| crystal | system | method | remark | result |
|---|---|---|---|---|
| normal Si-O bond close to the Si(001)/HfSiO4 interface | 0.1 Å into the Si from interface 1, the upper (001) face of Si against HfSiO4, total charge 0, reaction: among the atoms of Si-O + H2O, a step that breaks O-H and forms Si-O and O-H | RPBE + transition-state theory with a kT/h prefactor | one path at one site in one model; a more direct path may be much lower; not checked against measurements | log10 of the forward rate constant (s⁻¹) from the ZPE-corrected barrier at 125 °C -7.9; log10 of the forward rate constant (s⁻¹) from the ZPE-corrected barrier at 400 °C 0.8; log10 kr (s⁻¹, ZPE-corrected, T = 125 °C) 5.9; log10 kr (s⁻¹, ZPE-corrected, T = 400 °C) 9.0 |
| a Ga dangling bond (backed by two As and one O) near the interface of Al2O3 on cation-terminated In0.5Ga0.5As(001) | 0.5 Å into the In0.5Ga0.5As from interface 1, the upper cation-terminated (001) face of In0.5Ga0.5As against Al2O3, total charge 0, reaction: Ga-H → H in one of that atom's back bonds | RPBE + transition-state theory with a kT/h prefactor | one path at one site in one model; the bonds that change differ from those named; not checked against measurements | log10 of the forward rate constant (s⁻¹) from the ZPE-corrected barrier at 125 °C -2.7; log10 of the forward rate constant (s⁻¹) from the ZPE-corrected barrier at 400 °C 3.9 |
| O monovacancy close to the am-SiO2/beta-Ga2O3(-201) heterointerface | 0.4 Å into the amorphous SiO2 from interface 1, total charge +2, reaction: H in the O vacancy + H on a nearby anion → the vacancy + H2 | HISS + transition-state theory with a kT/h prefactor | one path at one site in one model; an end point may not be fully relaxed; more than one step, with one saddle converged; the reactants have a lower arrangement; not checked against measurements | log10 of the forward rate constant (s⁻¹) from the ZPE-corrected barrier at 125 °C 6.5; log10 of the forward rate constant (s⁻¹) from the ZPE-corrected barrier at 400 °C 9.4 |
| regular O atom near the interface of SiO2 on Si0.75Ge0.25(001) strained to Si | 0.3 Å into the Si0.75Ge0.25 from interface 1, total charge +1, reaction: H in a bond of the channel → H on the interface's O | HSE06 + transition-state theory with a kT/h prefactor | one path at one site in one model; more than one step, with one saddle converged; not checked against measurements | log10 of the forward rate constant (s⁻¹) from the ZPE-corrected barrier at 125 °C -7.2; log10 of the forward rate constant (s⁻¹) from the ZPE-corrected barrier at 400 °C 1.3; log10 kr (s⁻¹, ZPE-corrected, T = 125 °C) -4.0; log10 kr (s⁻¹, ZPE-corrected, T = 400 °C) 3.2 |